When trigonal Mo1 Se3 Te1 W1 (space group P3m1, no. 156) is calculated with PBE+D3(BJ), the computed energy band gap is 0.3 eV.